Calculated properties

* gaseous GaH(AsH3), name: (arsine)hydridogallium: binary-encounter-Bethe (BEB) theory on G0W0 levels//ωB97X-D3(BJ) (remark: not checked against measurements) electron kinetic energy at the ionisation cross-section peak (E<sub>peak</sub>) 57 eV
* amorphous InGaZnO_x (In/Ga/Zn molar ratio 2/3/1), O atom (bonded to 2 In and 1 Zn; 3.47 Å from the defect) at interstitial H (charge +1; as a hydroxyl; nearest metals Zn at 2.3 Å, Ga at 2.6 Å, In at 2.6 Å, In at 2.7 Å and Ga at 2.9 Å): r²SCAN (remark: not checked against measurements; a learned potential made the glass; without the cell's charged background, about 0.2 eV higher per unit of positive charge; with the core hole its sign may differ) initial-state O 1s core-level shift (CLS) from the mean O binding energy in the defect-free film -0.04 eV, defect-induced initial-state shift in the O 1s binding energy of the same atom 0.25 eV
* amorphous InGaZnO_x (In/Ga/Zn molar ratio 2/1/2), O atom (bonded to 2 In and 1 Ga; 2.90 Å from the defect) at interstitial H (charge +1; as a hydroxyl; nearest metals In at 2.6 Å, In at 2.7 Å, Ga at 2.7 Å, In at 2.8 Å and In at 3.0 Å): r²SCAN (remark: such values missed their lab check; a learned potential made the glass) C_Q(¹⁷O) 4.62 MHz, EFG tensor asymmetry 0.38
* the gas-phase protolysis Ta(CH3)3Cl2 + HBr → Ta(CH3)2BrCl2 + CH4: ωB97M-V//ωB97X-D3(BJ) (remark: this method missed its lab check on transition metals' reaction enthalpies) enthalpy of reaction at 298 K -149.5 kJ/mol, Δ<sub>r</sub>G(100 °C, 1 bar) -146.6 kJ/mol, Δ<sub>r</sub>G(200 °C, 1 bar) -145.8 kJ/mol, Δ<sub>r</sub>G(300 °C, 1 bar) -144.9 kJ/mol, Δ<sub>r</sub>G(400 °C, 1 bar) -143.8 kJ/mol
* amorphous SiO<sub>2</sub> surface model (OH coverage = 4.1 nm⁻²), loss peak (mostly the O-H stretch of weakly hydrogen-bonded OH bonded to Si) in the infrared difference spectrum (after less before, reacting groups only, field normal to the surface, 20 cm-1 line width) of the step O-H* + O-MoCl4* → (O)2MoCl3* + HCl (earlier: MoCl5 binds at O-H and loses Cl as HCl), cell covering 1.5 square nanometres: r2SCAN+rVV10 (remark: not checked against measurements; one small patch, and a learned potential made the glass; the product may have lower forms) IR intensity loss per cell (equivalent single line of the same peak height) 82 km/mol
* non-crystalline SiC hydrogenated to 42 at.% H (cell formula Si<sub>40</sub>C<sub>44</sub>H<sub>60</sub>), reaction Si-H + HBr → Si-Br + H2 of one molecule with one Si-H bond, cleavage of one 1.49 Å bond chosen for a low-lying product, between an attacked Si bonded to 1 H and 3 C and a leaving H bonded to 1 Si: r2SCAN+rVV10 (remark: the glass is a bond-switching model) theoretical E<sub>g</sub>(Γ) before the molecule arrives 3.16 eV, theoretical Γ–Γ gap of the periodic cell at the reactant-complex geometry 3.13 eV, theoretical gamma-point energy gap of the simulation cell at the TS geometry 2.98 eV, theoretical supercell band gap at Γ in the product state 3.14 eV
* polar Pca2_1 ZrO<sub>2</sub>(001) slab between the (110) faces of two molybdenum electrodes shorted together, 8 cation planes thick, bcc Mo strained to fit the film, abrupt single-domain model, polarization counted from cubic fluorite, polarized from bottom to top, with one O moved from the film's outermost layer into the electrode at the top interface, one per 80 Å², neutral cell, planes counted from the interface that the polarization points away from: r2SCAN+rVV10 (remark: not checked against measurements) avg. cation Bader charge, cation plane no. 7 2.67 e, avg. cation Bader charge, cation plane no. 8 2.21 e
* initially bare monoclinic WO3(001), after adsorbing 5.5 HCl per nm², 1.08 nm² cell: r2SCAN+rVV10 N<sub>broken</sub> (back bonds, per cell) 0